Calculated properties

- Sr<sub>6</sub>SnGeO<sub>2</sub> (Fm-3m, #225): MS-PBEl (remark: doubtful: the cell and its end members may not have kept one structure) energy of mixing from Sr3SnO and Sr3GeO in the Pm-3m structure 4.298 meV/atom